When chalcopyrite CuBS$_2$ (101) on a cubic HfO$_2$ (110) substrate is calculated with r2SCAN+rVV10 with HSE06 band edges, the valence offset (film less substrate) is 2.09 eV and the conduction offset (film less substrate) is -0.61 eV. When 1:2 ordered perovskite Ba$_3$MgNb$_2$O$_9$ (10$\bar{1}$2) on a kesterite Cu$_2$ZnGeTe$_4$ (100) substrate is calculated with r2SCAN+rVV10 with HSE06 band edges, the valence offset (film less substrate) is -2.92 eV and the conduction offset (film less substrate) is 0.95 eV.